Calculated properties

gallium nitride, nitrogen-site fluorine next to nitrogen-site fluorine (FN–FN), charge +1, spin 1/2, about C1 symmetry, nucleus: Ga with 3 N at 1.97 to 1.99 Å and 1 Ga at 2.51 Å, 3.13 Å from the atom with the most spin
functional: DD-PBE0 on HSE06 geometries
remark: this charge is never the stable one; the isotropic part lacks core polarization
⁶⁹Ga isotropic hyperfine coupling: 95.1 MHz
anisotropic part (A∥ − a_iso)/2 of the ⁶⁹Ga hyperfine interaction: 20.5 MHz

(-111) facet of monoclinic HfO2 hydroxylated to 2.3 terminal and 2.3 bridging OH sites per nm², band of the C-C stretch of CH3 bonded to C (mixed with the rock of CH3 bonded to C; the lower in wavenumber of 2 such; one mode per cell) at the reacting site after the step OH* + EtSH → SEt* + H2O, 1.3 nm² supercell
functional: DFT-PBEsol
remark: not checked against measurements; the product may have lower forms; rough, from few k-points
integrated IR absorption intensity per cell, summed over both in-plane polarisations: 9.4 km/mol

beta-Ga2O3 [C2/m], Li on Ga's site next to interstitial Li, charge 0, spin 1/2, on the Ga site with 4 O at a mean 1.84 Å, about C1 symmetry, nucleus: O with 3 Ga at 1.85 to 1.99 Å, 2.5 Å from the atom with the most spin
functional: PBEsol on HSE06 geometries
remark: a lower, rearranged state exists
isotropic ¹⁷O HFCC: -23.0 MHz
anisotropic ¹⁷O hyperfine coupling constant b (A∥ = a + 2b): -30.0 MHz
oxygen-17 quadrupole coupling constant (QCC): 2.51 MHz
local spin population from Voronoi analysis: 0.186 electrons

bare Ir(111), band of the Ir-H stretch of IrH bonded to 9 Ir (2 modes per cell) at the reacting site after the step H2 → H* + H* (H2 dissociates at a bond to H), 1.0 nm² cell
functional: DFT-PBEsol
remark: the product may have lower forms
mean bond distance of the stretching bonds: 1.599 Å

monoclinic HfO2(001) on amorphous SiO2, Si atom (bonded to 3 O at 1.67 to 1.74 Å and 1 Hf at 2.82 Å; 1.3 Å from the defect's centre; 0.7 Å into the amorphous SiO2 from the interface) at an O vacancy (charge 0; 0.6 Å into the amorphous SiO2 from the interface) in a stack
functional: HSE06 ΔSCF
remark: atoms' shifts narrowly missed their lab check; one small model of the interface; the frozen core made Si's shifts 12% too large in test molecules
Si 2p BE shift (reference: mean peak position inside the amorphous SiO2, defect absent): -2.23 eV

As2Se3 with an amorphous structure, one CH4 molecule, at rest in the lowest-energy site of one cell, centered 2.63 Å from the nearest atom of the pristine glass, shortest contact H–Se 2.70 Å
functional: r2SCAN+rVV10
remark: a learned potential made the glass
guest harm. vib. freq. (highest, glass fixed): 3130 1/cm
2nd highest harmonic vibrational wavenumber of the guest in the rigid glass: 3120 1/cm
ω_harm of the guest (3rd highest mode, fixed host): 3100 1/cm
4th highest harmonic vibrational wavenumber of the guest in the rigid glass: 2990 1/cm
5th highest harmonic vibrational wavenumber of the guest in the rigid glass: 1520 1/cm
6th highest harmonic vibrational wavenumber of the guest in the rigid glass: 1510 1/cm

alpha-quartz SiO2 [P3221], Zr on Si's site next to interstitial Cu, charge +2, spin 1/2, about C1 symmetry, nucleus: O with 2 Si at 1.62 to 1.65 Å, 2.62 Å from the atom with the most spin
functional: DFT-HSE06
atomic p spin population ρ_p (PAW sphere): 0.010 electrons

reactant complex of the gas-phase protolysis Pt(CH3)CpCl2 + HCl → PtCpCl3 + CH4, singlet state
functional: PBE0-D3(BJ)//ωB97X-D3(BJ)
remark: not checked against measurements
H − H(separated reactants) at 298 K: -36.3 kJ/mol

Ti(NMe2)4 adsorbed on fluorinated rutile SnO2(110), with 4.7 terminal F and 4.7 bridging F per nm², coverage 0.78 per nm², reacted: its Ti on 2 F, rearranged, and in the adsorbate 1 Ti-N bond opened and 1 N-N bond formed
functional: r2SCAN+rVV10
remark: not checked against measurements; electrons probably enter the slab's conduction band, so it's sensitive to the cell and method; depends on the slab's thickness; other products may be lower
ΔE_ads, reactive, from the gas phase (exothermic < 0): -2.61 eV

alpha-aluminum oxide [R-3c], aluminum-site gallium next to oxygen-site carbon (GaAl–CO), charge -1, spin 1/2, about C1 symmetry, nucleus: O with 4 Al at 1.86 to 1.96 Å, 2.7 Å from the atom with the most spin, mean of 2 alike
functional: DFT-HSE06
¹⁷O A-tensor eigenvalue of smallest magnitude: -24.5 MHz
intermediate-magnitude principal value of the ¹⁷O hyperfine tensor: -24.6 MHz
largest-magnitude principal value of the ¹⁷O hyperfine tensor: -42.5 MHz
core-polarization contribution to the ¹⁷O isotropic hyperfine coupling constant: 4.31 MHz

thermal ALD MoSi2 from MoO2Br2 + SiCl4 + H2 (in that order) on Mo/Si-terminated tetragonal MoSi2(110), doses: 10 Pa for 2 s then 100 Pa for 10 s then 100 Pa for 10 s, with 5 s purges
functional: a mean-field microkinetic model on r2SCAN+rVV10//rev-vdW-DF2 (worse than guessing on published processes)
remark: this model missed its lab check; self-limited growth, with solid SiO2 favoured
net Mo growth per cycle at 300 °C: 0.19 atoms/nm²
net Si growth per cycle at 300 °C: 0.39 atoms/nm²

Al3Ir [P6_3/mmc], free-standing (11-20) nanofilm (thickness 0.85 nm), number of atomic layers: 4, T: 300 K, transport axis: [0001]
functional: RPBE on rescaled r2SCAN geometries
remark: not checked against measurements
width-normalized ballistic conductance at ΔE_F = -0.2 eV: 3.30 G₀/nm
width-normalized ballistic conductance at ΔE_F = -0.1 eV: 3.08 G₀/nm
width-normalized ballistic conductance at ΔE_F = +0.1 eV: 3.09 G₀/nm
width-normalized ballistic conductance at ΔE_F = +0.2 eV: 3.58 G₀/nm

adsorbed CF on a bare monoclinic ZrO2 (-111) surface, coverage 0.75 per nm², reacted: split into C (on O and Zr) and F (on Zr), 1 C-F bond opened
functional: HSE06-D3//r2SCAN+rVV10
remark: not checked against measurements; other products may be lower
ΔE_ads, reactive, from the gas phase (exothermic < 0): -3.88 eV

the aqueous equilibrium [La(C4H5O6)(H2O)8]²⁺ ⇌ [La(C4H4O6)(H2O)7]⁺ + H2O + H⁺, ligand, in any protonation state: L-tartrate
functional: r2SCAN-D4/SMD//B3LYP-D4 with 12 explicit outer waters
remark: the same calculation in ωB97M-V/SMD missed its lab check; the method's mean absolute error on like measurements is 2.6 log units
pK_a at 25 °C: 0.0

•Ge≡Ge3 defect near the HfO2/Ge(001) interface, 0.7 Å into the Ge from interface 2, the lower (001) face of Ge against HfO2, total charge 0, reaction: among the atoms of Ge• + HCl, a step that breaks Ge-Ge, Hf-O and O-H and forms Ge-H and Hf-Cl
functional: r2SCAN+rVV10
remark: one path at one site in one model; the start was held apart, and is no minimum; the end is hardly a minimum; the products have a lower arrangement; not checked against measurements
E_FS − E_IS: 1.91 eV

silicon, substitutional antimony impurity next to a substitutional platinum impurity (SbSi–PtSi), charge 0, spin 1/2, about Cs symmetry, nucleus: Si with 4 Si at 2.35 to 2.36 Å, 5.91 Å from the atom with the most spin, mean of 2 alike
functional: r2SCAN on HSE06 geometries
remark: the isotropic part lacks core polarization
isotropic hyperfine interaction with the ²⁹Si nucleus: -28.5 MHz
anisotropic ²⁹Si hyperfine constant b (A∥ = a + 2b): -3.91 MHz

clean RuAl(110), ordered monolayer of the carboxylic acid C11H5F17O2 (R-COOH → RCOO* + ½ H2, R = 1H,1H,2H,2H-perfluorodecyl), molecular coverage 2.66 nm⁻², 1 per periodic cell
functional: BEEF-vdW on rev-vdW-DF2 geometries
remark: this kind of calculation missed its lab check; r2SCAN+rVV10's magnetism here may be an artefact; such changes were mostly too negative
ΔWF upon coating: -0.38 eV

a-GaZnO (Ga:Zn = 2:1), Zn atom (neighbours O at 1.91, 1.96, 1.98 and 2.14 Å; nearest metal Ga at 3.17 Å; 2.46 Å from the defect) at interstitial H (charge +1; as a hydroxyl; nearest metals Ga at 2.4 Å, Zn at 2.5 Å, Zn at 2.6 Å, Ga at 2.8 Å and Ga at 3.1 Å)
functional: LAK on r2SCAN geometries
remark: such values missed their lab check; a learned potential made the glass
⁶⁷Zn quadrupole coupling C_Q (eQV_zz/h): -22.5 MHz
η (EFG): 0.89

heavily doped InSb (F-43m) with 6.25% substitution of In by C ([C] = 9.0×10²⁰ cm⁻³), non-SOC calculation, ordered array of charge-neutral dopants, undoped r2SCAN+rVV10 cell parameters
functional: HSE06 on r2SCAN geometries
remark: not checked against measurements
theoretical host bandgap before doping: 0.320 eV

interstitial Ag in Si-rich a-SiN:H (13 at.% H), averaged over the lowest-energy site in each cell
functional: DFT-r2SCAN
remark: not checked against measurements; the glass is a bond-switching model; charge or spin leaves the guest in some cells; inside a band
(+/2+) CTL above the VBM: -0.34 eV

polar orthorhombic (Pca21) ZrO2 with uncompensated vacancies on 3.12% of the O sites, (001) film at -2% biaxial strain, Zr32O62 cell, uniform polarization reversal with oxygen crossing the cation planes, through Pbcm
functional: DFT (LDA)
remark: the same calculation in r2SCAN+rVV10 missed its lab check; real films switch at far lower fields
intrinsic coercive field from the maximum slope of the switching path, forward: 15.8 MV/cm
backward intrinsic coercive field (maximum-slope estimate from the switching path): 15.8 MV/cm

a-InGaZnO (In:Ga:Zn = 1:1:2), O atom (neighbours Zn at 1.89 Å (which has 4 O), Zn at 1.96 Å (4 O), In at 2.14 Å (5 O); 2.31 Å from the defect) at an O vacancy (charge +2; the missing O was bonded to 2 In and 2 Zn; nearest metals Zn at 2.3 Å, In at 2.3 Å, In at 2.3 Å, Zn at 2.8 Å and Zn at 3.2 Å)
functional: DFT-r2SCAN
remark: not checked against measurements; a learned potential made the glass; without the cell's charged background, about 0.2 eV higher per unit of positive charge; with the core hole its sign may differ
O 1s binding energy shift without final-state effects, relative to the O average in the defect-free film: -0.02 eV
initial-state O 1s core-level shift (CLS) from the same atom's binding energy in the pristine structure: 0.89 eV

SiH3SiH2 on Rh(111) with 2.5 Me-amd nm⁻² preadsorbed, 1.57 nm² cell, Me-amd: N,N'-dimethylacetamidinate
functional: rev-vdW-DF2
remark: an adsorbate has partly split
shortest interfacial Si–Rh bond, adsorbate Si to surface Rh: 2.25 Å
shortest interfacial H–Rh bond, adsorbate H to surface Rh: 1.63 Å
length of the longest Si-H bond within the adsorbed species: 1.90 Å
Si–Si bond length in the adsorbate: 2.91 Å

cristobalite-like germanium diselenide [I-42d], interstitial tungsten atom (W_i)
functional: DFT-HSE06
remark: a lower state may be missing; this method missed its lab check on levels
free-to-bound emission linewidth at room temperature (electron capture in charge state +2): 0.25 eV